Calculated properties

Formula & Symmetry & Theory & Remark & Formation energy per atom [eV per atom] \\
\hline
MnFePt$_6$ & P4/mmm & GGA-PBE & - & -0.3 \\
HfVSe$_4$ & Cmmm & GGA-PBEsol & - & -0.8 \\
PtMnSi & F$\bar{4}$3m & GGA-PBE & doubtful & -0.4 \\
Ga$_3$Al$_2$Sb$_5$ & R3m & r²SCAN & - & -0.2 \\